{"compound": "NbS8Se2Sn4", "space_group": "P-3m1, trigonal", "system": "Bi on the Sn site (next to 3 S and 3 Se), 1 in 16", "method": "HSE06+D3(BJ)", "electronic density of states near the Fermi level (within about 0.4 eV) [states/eV per atom]": 0.167}
{"compound": "YbRh2Si2 (ytterbium rhodium silicide)", "space_group": "I4/mmm, tetragonal", "system": "neutral antisite Si on the Rh sublattice, 25-atom cell", "method": "MS2", "electronic density of states near the Fermi level (within about 0.4 eV) [states/eV per atom]": 0.389}
{"compound": "C2InSSc4", "space_group": "P-6m2, hexagonal", "system": "neutral interstitial N atom, 32-atom cell", "method": "r2SCAN+rVV10", "electronic density of states near the Fermi level (within about 0.4 eV) [states/eV per atom]": 0.278}
{"compound": "MgPt2Ga", "space_group": "P63/mmc", "system": "neutral Pt vacancy, 32-atom cell", "method": "OFR2", "electronic density of states near the Fermi level (within about 0.4 eV) [states/eV per atom]": 0.375}
{"compound": "Au6Si (gold silicide)", "space_group": "P4/mmm, tetragonal", "system": "neutral Au vacancy (site 2 of 3), 28-atom cell", "method": "AM05", "electronic density of states near the Fermi level (within about 0.4 eV) [states/eV per atom]": 0.320}
{"compound": "Fe-Co-Pt-Ni compound Fe6Co3Pt4Ni3", "space_group": "Cmmm, orthorhombic", "system": "Cr on the Fe site (next to 2 Co, 4 Fe, 2 Ni and 4 Pt), 1 in 12", "method": "HSE06 hybrid DFT", "electronic density of states near the Fermi level (within about 0.4 eV) [states/eV per atom]": 0.271, "spin polarisation near the Fermi level [%]": -27.73, "total spin moment ms of the cell [Bohr magnetons]": 59.61, "maximum site-projected spin moment [Bohr magnetons]": 3.491}
{"compound": "Ta5Si3 (tantalum silicide)", "space_group": "Fmmm, orthorhombic", "system": "Au on the Ta site (site 1 of 3), 1 in 20", "method": "optPBE-vdW", "electronic density of states near the Fermi level (within about 0.4 eV) [states/eV per atom]": 0.407}
{"compound": "Ba-Mg-Ga compound Ba2Mg6Ga3", "space_group": "P31m, trigonal", "method": "r2SCAN meta-GGA", "electronic density of states near the Fermi level (within about 0.4 eV) [states/eV per atom]": 0.635}
{"compound": "Nb-Rh-Ni compound Nb2Rh3Ni3", "space_group": "Pmmm, orthorhombic", "system": "neutral antisite Ni on the Rh sublattice (site 1 of 3), 32-atom cell", "method": "r2SCAN meta-GGA", "electronic density of states near the Fermi level (within about 0.4 eV) [states/eV per atom]": 0.541}
{"compound": "Sr-Ru-Ir-Ga compound SrRu2IrGa4", "space_group": "R-3m, rhombohedral", "method": "HISS", "electronic density of states near the Fermi level (within about 0.4 eV) [states/eV per atom]": 0.397}
{"compound": "Hf2Ti3CN4", "space_group": "I4mm", "method": "HISS", "electronic density of states near the Fermi level (within about 0.4 eV) [states/eV per atom]": 0.291}
{"compound": "Ni-Au-Co compound Ni5AuCo2", "space_group": "I4/mmm, tetragonal", "method": "BEEF-vdW", "electronic density of states near the Fermi level (within about 0.4 eV) [states/eV per atom]": 1.399, "spin polarisation near the Fermi level [%]": -76.82, "maximum site-projected spin moment [Bohr magnetons]": 1.720}
{"compound": "NbMoO4 (niobium molybdenum oxide)", "space_group": "I-4m2, tetragonal", "method": "rev-vdW-DF2+U", "electronic density of states near the Fermi level (within about 0.4 eV) [states/eV per atom]": 0.278}
{"compound": "D022 Al3V", "system": "Ta on the Al site (site 2 of 2), 1 in 27", "method": "LAK", "electronic density of states near the Fermi level (within about 0.4 eV) [states/eV per atom]": 0.312}
{"compound": "Fe3Ni20B6 (iron nickel boride)", "space_group": "Fm-3m, cubic", "system": "neutral Ni vacancy (3-fold site), 29-atom cell", "method": "r2SCAN-L", "electronic density of states near the Fermi level (within about 0.4 eV) [states/eV per atom]": 0.783, "spin polarisation near the Fermi level [%]": -29.86, "total spin moment ms of the cell [Bohr magnetons]": 12.65, "maximum site-projected spin moment [Bohr magnetons]": 3.233}
{"compound": "Ag-In-Ga compound Ag6InGa8", "space_group": "R-3, rhombohedral", "system": "neutral Ag vacancy, 30-atom cell", "method": "vdW-DF-cx", "electronic density of states near the Fermi level (within about 0.4 eV) [states/eV per atom]": 0.303}
{"compound": "ordered NpAs0.25P0.75", "space_group": "Im-3m, cubic", "method": "LDA (VWN)", "electronic density of states near the Fermi level (within about 0.4 eV) [states/eV per atom]": 2.483, "spin polarisation near the Fermi level [%]": 84.62, "maximum site-projected spin moment [Bohr magnetons]": 3.433}
{"compound": "Ti-Nb compound TiNb7", "space_group": "I4/mmm, tetragonal", "method": "HSE06 hybrid DFT", "electronic density of states near the Fermi level (within about 0.4 eV) [states/eV per atom]": 1.240}
{"compound": "FeGe2", "space_group": "I4/mcm", "system": "Zn substituting for Fe, 1 in 8", "method": "DFT (PBEsol)", "electronic density of states near the Fermi level (within about 0.4 eV) [states/eV per atom]": 0.555, "spin polarisation near the Fermi level [%]": -10.61, "total spin moment ms of the cell [Bohr magnetons]": 4.301, "maximum site-projected spin moment [Bohr magnetons]": 1.460}
{"compound": "Pd5Zn2Si (palladium zinc silicide)", "space_group": "Pbam, orthorhombic", "method": "DFT (PBEsol)", "electronic density of states near the Fermi level (within about 0.4 eV) [states/eV per atom]": 0.276}
{"compound": "Ca2Pd4AlGe3", "space_group": "P-4m2", "method": "HSE06 hybrid DFT", "electronic density of states near the Fermi level (within about 0.4 eV) [states/eV per atom]": 0.405}
{"compound": "Ca-Ag-Zn-Ga compound Ca4Ag2ZnGa", "space_group": "R-3m, rhombohedral", "method": "vdW-DF3-opt1", "electronic density of states near the Fermi level (within about 0.4 eV) [states/eV per atom]": 0.662}
{"compound": "Mg-Rh-Pt-In compound Mg3RhPt2In3", "space_group": "P31m, trigonal", "system": "neutral antisite Mg on the In sublattice, 54-atom cell", "method": "HSE06 hybrid DFT", "electronic density of states near the Fermi level (within about 0.4 eV) [states/eV per atom]": 0.346}
{"compound": "Au-Ag-Cd-Sn compound Au4Ag2CdSn2", "space_group": "Cm, monoclinic", "method": "HSE06 hybrid DFT", "electronic density of states near the Fermi level (within about 0.4 eV) [states/eV per atom]": 0.265}
{"compound": "Ga2AlTe4 (gallium aluminum telluride)", "space_group": "I-42m, tetragonal", "method": "r2SCAN-L", "remark": "doubtful: it relaxed to a cell whose proportions differ from the given one's by over 8%", "electronic density of states near the Fermi level (within about 0.4 eV) [states/eV per atom]": 0.338}
{"compound": "SrCaMg8Ge6", "space_group": "I4/mmm", "method": "DFT (PBEsol)", "electronic density of states near the Fermi level (within about 0.4 eV) [states/eV per atom]": 0.215, "Hill-averaged shear modulus GH [GPa]": 34.51, "modulus of elasticity (Hill average) [GPa]": 84.63, "ω_max(Γ) of the simulation cell [cm-1]": 295.2, "formation energy referenced to the P4/mmm phases of SrMg4Ge3 and CaMg4Ge3 [meV/atom]": 1.046, "Poisson's ratio (Voigt–Reuss–Hill average)": 0.226}
{"compound": "Cu2O4S2Sb2Y", "space_group": "I4/mmm, tetragonal", "system": "neutral antisite Sb on the Cu sublattice, 44-atom cell", "method": "rVV10", "electronic density of states near the Fermi level (within about 0.4 eV) [states/eV per atom]": 0.247}
{"compound": "Ti2W", "space_group": "I4/mmm", "system": "neutral B interstitial, 27-atom cell", "method": "HSE06 hybrid DFT", "electronic density of states near the Fermi level (within about 0.4 eV) [states/eV per atom]": 0.883}
{"compound": "1T-PtTe2", "system": "Lu on the Pt site, 1 in 9", "method": "DFT (PBEsol)", "electronic density of states near the Fermi level (within about 0.4 eV) [states/eV per atom]": 0.405}
{"compound": "V-Cr-Pt compound VCr2Pt8", "space_group": "Immm, orthorhombic", "method": "DFT-LDA", "electronic density of states near the Fermi level (within about 0.4 eV) [states/eV per atom]": 0.898, "spin polarisation near the Fermi level [%]": 28.48, "maximum site-projected spin moment [Bohr magnetons]": 2.557}
{"compound": "NbPdCu4", "space_group": "F-43m", "system": "neutral Cu-on-Nb antisite, 24-atom cell", "method": "DFT (PBEsol)", "electronic density of states near the Fermi level (within about 0.4 eV) [states/eV per atom]": 0.497}
{"compound": "ordered Y3GeSe1.5S0.5", "space_group": "P-1, triclinic", "system": "neutral Y vacancy (next to 2 Ge, 1 S and 3 Se), 36-atom cell", "method": "HSE06 hybrid DFT", "electronic density of states near the Fermi level (within about 0.4 eV) [states/eV per atom]": 0.200}